Computed values

Calculations on electron carriers in Bi2Ca2Sr2Se [I4/mmm] with r2SCAN with spin–orbit coupling (remark: The undoped crystal's own electrons and holes change the coefficient by 10 μV/K or more up to 10¹⁸ per cm³ at 900 K, and the second set's often at heavier doping and lower temperature too. Those values hang on the gap, and on giving electrons and holes the same relaxation time. r2SCAN usually makes a gap too narrow. HSE06 gives these bands a gap of 0.48 eV) yield a Seebeck coefficient at 600 K (doping 1e+18 per cm³) of -459 μV/K, a Seebeck coefficient at 600 K (doping 1e+19 per cm³) of -273 μV/K, a Seebeck coefficient at 600 K (doping 1e+20 per cm³) of -128 μV/K and a Seebeck coefficient at 600 K (doping 1e+21 per cm³) of -72 μV/K.
With r2SCAN with spin–orbit coupling, we obtain for electron carriers in petedunnite (ZnCaSi2O6) [C2/c] a Seebeck coefficient at 600 K (doping 1e+18 per cm³) of -472 μV/K, a Seebeck coefficient at 600 K (doping 1e+19 per cm³) of -277 μV/K and a Seebeck coefficient at 600 K (doping 1e+20 per cm³) of -109 μV/K.
With r2SCAN with spin–orbit coupling, we obtain for hole transport in DyLiO2 [Pnma] (remark: The holes are so heavy that they may hop rather than move in bands, which the calculation assumes) a Seebeck coefficient at 600 K (doping 1e+18 per cm³) of 857 μV/K, a Seebeck coefficient at 600 K (doping 1e+19 per cm³) of 658 μV/K, a Seebeck coefficient at 600 K (doping 1e+20 per cm³) of 460 μV/K and a Seebeck coefficient at 600 K (doping 1e+21 per cm³) of 264 μV/K.
Calculations on electron carriers in NbSiSb [P4/nmm] with HSE06 with spin–orbit coupling yield a Seebeck coefficient at 600 K (doping 1e+18 per cm³) of -12 μV/K, a Seebeck coefficient at 600 K (doping 1e+19 per cm³) of -12 μV/K, a Seebeck coefficient at 600 K (doping 1e+20 per cm³) of -13 μV/K and a Seebeck coefficient at 600 K (doping 1e+21 per cm³) of -10 μV/K.
Calculations on hole transport in CuH10C10P2O2I [C2] with r2SCAN with spin–orbit coupling yield a Seebeck coefficient at 600 K (doping 1e+18 per cm³) of 662 μV/K, a Seebeck coefficient at 600 K (doping 1e+19 per cm³) of 463 μV/K, a Seebeck coefficient at 600 K (doping 1e+20 per cm³) of 263 μV/K and a Seebeck coefficient at 600 K (doping 1e+21 per cm³) of 47 μV/K.
With r2SCAN with spin–orbit coupling, we obtain for hole transport in YbCsBr3 [Pm-3m] (remark: The undoped crystal's own electrons and holes change the coefficient by 10 μV/K or more up to 10¹⁸ per cm³ at 300 K, up to 10²⁰ at 600 K and up to 10²¹ at 900 K, and the second set's often at heavier doping and lower temperature too. Those values, of which some even have their sign reversed, hang on the gap, and on giving electrons and holes the same relaxation time. r2SCAN usually makes a gap too narrow. HSE06 gives these bands a gap of 2.36 eV; The holes are so heavy that they may hop rather than move in bands, which the calculation assumes) a Seebeck coefficient at 600 K (doping 1e+18 per cm³) of -315 μV/K, a Seebeck coefficient at 600 K (doping 1e+19 per cm³) of -357 μV/K, a Seebeck coefficient at 600 K (doping 1e+20 per cm³) of 61 μV/K and a Seebeck coefficient at 600 K (doping 1e+21 per cm³) of 292 μV/K.
With r2SCAN with spin–orbit coupling, we obtain for hole transport in lithium orthothioborate [Pnma] a Seebeck coefficient at 600 K (doping 1e+18 per cm³) of 748 μV/K, a Seebeck coefficient at 600 K (doping 1e+19 per cm³) of 550 μV/K, a Seebeck coefficient at 600 K (doping 1e+20 per cm³) of 353 μV/K and a Seebeck coefficient at 600 K (doping 1e+21 per cm³) of 165 μV/K.
With HSE06 with spin–orbit coupling, we obtain for electrons in Y3Pd2Si3 [Cmcm] a Seebeck coefficient at 600 K (doping 1e+18 per cm³) of 6 μV/K, a Seebeck coefficient at 600 K (doping 1e+19 per cm³) of 6 μV/K, a Seebeck coefficient at 600 K (doping 1e+20 per cm³) of 6 μV/K and a Seebeck coefficient at 600 K (doping 1e+21 per cm³) of 6 μV/K.
With HSE06 with spin–orbit coupling, we obtain for holes in BiNbO4 [P-1] a Seebeck coefficient at 600 K (doping 1e+18 per cm³) of 659 μV/K, a Seebeck coefficient at 600 K (doping 1e+19 per cm³) of 460 μV/K, a Seebeck coefficient at 600 K (doping 1e+20 per cm³) of 262 μV/K and a Seebeck coefficient at 600 K (doping 1e+21 per cm³) of 73 μV/K.
With r2SCAN with spin–orbit coupling, we obtain for holes in Ba(ClO4)2·3H2O [P63/m] (remark: The holes are so heavy that they may hop rather than move in bands, which the calculation assumes) a Seebeck coefficient at 600 K (doping 1e+18 per cm³) of 827 μV/K, a Seebeck coefficient at 600 K (doping 1e+19 per cm³) of 629 μV/K, a Seebeck coefficient at 600 K (doping 1e+20 per cm³) of 430 μV/K and a Seebeck coefficient at 600 K (doping 1e+21 per cm³) of 231 μV/K.
Calculations on electron carriers in beta-tin(II) tetraborate with r2SCAN with spin–orbit coupling yield a Seebeck coefficient at 600 K (doping 1e+18 per cm³) of -536 μV/K, a Seebeck coefficient at 600 K (doping 1e+19 per cm³) of -340 μV/K, a Seebeck coefficient at 600 K (doping 1e+20 per cm³) of -159 μV/K and a Seebeck coefficient at 600 K (doping 1e+21 per cm³) of -34 μV/K.
Calculations on electron carriers in La2LiSbO6 [P2_1/c] with HSE06 with spin–orbit coupling yield a Seebeck coefficient at 600 K (doping 1e+18 per cm³) of -554 μV/K, a Seebeck coefficient at 600 K (doping 1e+19 per cm³) of -357 μV/K, a Seebeck coefficient at 600 K (doping 1e+20 per cm³) of -172 μV/K and a Seebeck coefficient at 600 K (doping 1e+21 per cm³) of -48 μV/K.
With HSE06 with spin–orbit coupling, we obtain for holes in Al4CO4 [Cmc21] (remark: The holes are so heavy that they may hop rather than move in bands, which the calculation assumes) a Seebeck coefficient at 600 K (doping 1e+18 per cm³) of 852 μV/K, a Seebeck coefficient at 600 K (doping 1e+19 per cm³) of 654 μV/K, a Seebeck coefficient at 600 K (doping 1e+20 per cm³) of 455 μV/K and a Seebeck coefficient at 600 K (doping 1e+21 per cm³) of 255 μV/K.
Calculations on electron carriers in MgSi2B12 [Pnma] with HSE06 with spin–orbit coupling yield a Seebeck coefficient at 600 K (doping 1e+18 per cm³) of -604 μV/K, a Seebeck coefficient at 600 K (doping 1e+19 per cm³) of -407 μV/K, a Seebeck coefficient at 600 K (doping 1e+20 per cm³) of -216 μV/K and a Seebeck coefficient at 600 K (doping 1e+21 per cm³) of -75 μV/K.
Calculations on electron carriers in ZnAg2O4 [I4_1/a] with r2SCAN with spin–orbit coupling (remark: The undoped crystal's own electrons and holes change the coefficient by 10 μV/K or more up to 10¹⁹ per cm³ at 900 K, and the second set's often at heavier doping and lower temperature too. Those values hang on the gap, and on giving electrons and holes the same relaxation time. r2SCAN usually makes a gap too narrow. HSE06 gives these bands a gap of 2.18 eV) yield a Seebeck coefficient at 600 K (doping 1e+18 per cm³) of -781 μV/K, a Seebeck coefficient at 600 K (doping 1e+19 per cm³) of -588 μV/K, a Seebeck coefficient at 600 K (doping 1e+20 per cm³) of -390 μV/K and a Seebeck coefficient at 600 K (doping 1e+21 per cm³) of -193 μV/K.
With HSE06 with spin–orbit coupling, we obtain for hole transport in NaCs2AsO4 [P2_1/m] (remark: The holes are so heavy that they may hop rather than move in bands, which the calculation assumes) a Seebeck coefficient at 600 K (doping 1e+18 per cm³) of 848 μV/K, a Seebeck coefficient at 600 K (doping 1e+19 per cm³) of 650 μV/K, a Seebeck coefficient at 600 K (doping 1e+20 per cm³) of 452 μV/K and a Seebeck coefficient at 600 K (doping 1e+21 per cm³) of 257 μV/K.
With r2SCAN with spin–orbit coupling, we obtain for electron carriers in ordered Mg0.5Hg0.5Te [R3m] (remark: The undoped crystal's own electrons and holes change the coefficient by 10 μV/K or more up to 10¹⁸ per cm³ at 900 K, and the second set's often at heavier doping and lower temperature too. Those values hang on the gap, and on giving electrons and holes the same relaxation time. r2SCAN usually makes a gap too narrow. HSE06 gives these bands a gap of 0.74 eV) a Seebeck coefficient at 600 K (doping 1e+18 per cm³) of -250 μV/K and a Seebeck coefficient at 600 K (doping 1e+19 per cm³) of -104 μV/K.
Calculations on electron carriers in AgGeBO4 [I-4] with HSE06 with spin–orbit coupling yield a Seebeck coefficient at 600 K (doping 1e+18 per cm³) of -471 μV/K, a Seebeck coefficient at 600 K (doping 1e+19 per cm³) of -276 μV/K and a Seebeck coefficient at 600 K (doping 1e+20 per cm³) of -108 μV/K.
Calculations on holes in cubic CaTiO3 [Pm-3m] with HSE06 with spin–orbit coupling yield a Seebeck coefficient at 600 K (doping 1e+18 per cm³) of 794 μV/K, a Seebeck coefficient at 600 K (doping 1e+19 per cm³) of 596 μV/K, a Seebeck coefficient at 600 K (doping 1e+20 per cm³) of 398 μV/K and a Seebeck coefficient at 600 K (doping 1e+21 per cm³) of 206 μV/K.
With r2SCAN with spin–orbit coupling, we obtain for holes in WO3 [Cmcm] a Seebeck coefficient at 600 K (doping 1e+18 per cm³) of 788 μV/K, a Seebeck coefficient at 600 K (doping 1e+19 per cm³) of 590 μV/K, a Seebeck coefficient at 600 K (doping 1e+20 per cm³) of 392 μV/K and a Seebeck coefficient at 600 K (doping 1e+21 per cm³) of 195 μV/K.
Calculations on hole transport in Cu3PSe2S2 [Pmn2_1] with HSE06 with spin–orbit coupling yield a Seebeck coefficient at 600 K (doping 1e+18 per cm³) of 628 μV/K, a Seebeck coefficient at 600 K (doping 1e+19 per cm³) of 431 μV/K, a Seebeck coefficient at 600 K (doping 1e+20 per cm³) of 244 μV/K and a Seebeck coefficient at 600 K (doping 1e+21 per cm³) of 102 μV/K.
Calculations on hole transport in half-Heusler RhHfSb [F-43m] with HSE06 with spin–orbit coupling yield a Seebeck coefficient at 600 K (doping 1e+18 per cm³) of 623 μV/K, a Seebeck coefficient at 600 K (doping 1e+19 per cm³) of 426 μV/K, a Seebeck coefficient at 600 K (doping 1e+20 per cm³) of 234 μV/K and a Seebeck coefficient at 600 K (doping 1e+21 per cm³) of 80 μV/K.
Calculations on electron carriers in ScPSe2S2 [P-1] with r2SCAN with spin–orbit coupling yield a Seebeck coefficient at 600 K (doping 1e+18 per cm³) of -629 μV/K, a Seebeck coefficient at 600 K (doping 1e+19 per cm³) of -431 μV/K, a Seebeck coefficient at 600 K (doping 1e+20 per cm³) of -236 μV/K and a Seebeck coefficient at 600 K (doping 1e+21 per cm³) of -69 μV/K.
With r2SCAN with spin–orbit coupling, we obtain for electrons in InSbS [Cm] (remark: The undoped crystal's own electrons and holes change the coefficient by 10 μV/K or more up to 10¹⁸ per cm³ at 900 K, and the second set's often at heavier doping and lower temperature too. Those values hang on the gap, and on giving electrons and holes the same relaxation time. r2SCAN usually makes a gap too narrow. HSE06 gives these bands a gap of 1.22 eV) a Seebeck coefficient at 600 K (doping 1e+18 per cm³) of -474 μV/K, a Seebeck coefficient at 600 K (doping 1e+19 per cm³) of -286 μV/K, a Seebeck coefficient at 600 K (doping 1e+20 per cm³) of -143 μV/K and a Seebeck coefficient at 600 K (doping 1e+21 per cm³) of -71 μV/K.
Calculations on electron carriers in tantalum diantimonide [C2/m] with HSE06 with spin–orbit coupling yield a Seebeck coefficient at 600 K (doping 1e+18 per cm³) of -31 μV/K, a Seebeck coefficient at 600 K (doping 1e+19 per cm³) of -32 μV/K, a Seebeck coefficient at 600 K (doping 1e+20 per cm³) of -46 μV/K and a Seebeck coefficient at 600 K (doping 1e+21 per cm³) of -47 μV/K.
With r2SCAN with spin–orbit coupling, we obtain for electron carriers in TiPtSr2O6 [I4/m] (remark: The undoped crystal's own electrons and holes change the coefficient by 10 μV/K or more up to 10¹⁸ per cm³ at 900 K, and the second set's often at heavier doping and lower temperature too. Those values hang on the gap, and on giving electrons and holes the same relaxation time. r2SCAN usually makes a gap too narrow. HSE06 gives these bands a gap of 2.48 eV) a Seebeck coefficient at 600 K (doping 1e+18 per cm³) of -642 μV/K, a Seebeck coefficient at 600 K (doping 1e+19 per cm³) of -445 μV/K, a Seebeck coefficient at 600 K (doping 1e+20 per cm³) of -254 μV/K and a Seebeck coefficient at 600 K (doping 1e+21 per cm³) of -100 μV/K.
With r2SCAN with spin–orbit coupling, we obtain for electron carriers in double perovskite NbLuBa2O6 a Seebeck coefficient at 600 K (doping 1e+18 per cm³) of -736 μV/K, a Seebeck coefficient at 600 K (doping 1e+19 per cm³) of -538 μV/K, a Seebeck coefficient at 600 K (doping 1e+20 per cm³) of -340 μV/K and a Seebeck coefficient at 600 K (doping 1e+21 per cm³) of -148 μV/K.
With r2SCAN with spin–orbit coupling, we obtain for electron carriers in dilithium hexafluorozirconate [P-31m] (remark: The electrons are so heavy that they may hop rather than move in bands, which the calculation assumes) a Seebeck coefficient at 600 K (doping 1e+18 per cm³) of -894 μV/K, a Seebeck coefficient at 600 K (doping 1e+19 per cm³) of -696 μV/K, a Seebeck coefficient at 600 K (doping 1e+20 per cm³) of -498 μV/K and a Seebeck coefficient at 600 K (doping 1e+21 per cm³) of -300 μV/K.
With r2SCAN with spin–orbit coupling, we obtain for hole transport in silver aluminum diselenide [P4_2/m] a Seebeck coefficient at 600 K (doping 1e+18 per cm³) of 616 μV/K, a Seebeck coefficient at 600 K (doping 1e+19 per cm³) of 418 μV/K, a Seebeck coefficient at 600 K (doping 1e+20 per cm³) of 228 μV/K and a Seebeck coefficient at 600 K (doping 1e+21 per cm³) of 84 μV/K.
Calculations on hole transport in CdLuCsTe3 [Cmcm] with r2SCAN with spin–orbit coupling yield a Seebeck coefficient at 600 K (doping 1e+18 per cm³) of 522 μV/K, a Seebeck coefficient at 600 K (doping 1e+19 per cm³) of 327 μV/K, a Seebeck coefficient at 600 K (doping 1e+20 per cm³) of 153 μV/K and a Seebeck coefficient at 600 K (doping 1e+21 per cm³) of 41 μV/K.
Calculations on hole transport in SnHgCu2Te2S2 [C2] with r2SCAN with spin–orbit coupling (remark: The undoped crystal's own electrons and holes change the coefficient by 10 μV/K or more up to 10¹⁹ per cm³ at 300 K, up to 10²⁰ at 600 K and up to 10²⁰ at 900 K, and the second set's often at heavier doping and lower temperature too. Those values, of which some even have their sign reversed, hang on the gap, and on giving electrons and holes the same relaxation time. r2SCAN usually makes a gap too narrow. HSE06 gives these bands a gap of 0.51 eV) yield a Seebeck coefficient at 600 K (doping 1e+18 per cm³) of -92 μV/K, a Seebeck coefficient at 600 K (doping 1e+19 per cm³) of -1 μV/K, a Seebeck coefficient at 600 K (doping 1e+20 per cm³) of 214 μV/K and a Seebeck coefficient at 600 K (doping 1e+21 per cm³) of 111 μV/K.
With HSE06 with spin–orbit coupling, we obtain for electron carriers in PdCa2F6 [Cmce] (remark: The electrons are so heavy that they may hop rather than move in bands, which the calculation assumes) a Seebeck coefficient at 600 K (doping 1e+18 per cm³) of -838 μV/K, a Seebeck coefficient at 600 K (doping 1e+19 per cm³) of -640 μV/K, a Seebeck coefficient at 600 K (doping 1e+20 per cm³) of -441 μV/K and a Seebeck coefficient at 600 K (doping 1e+21 per cm³) of -238 μV/K.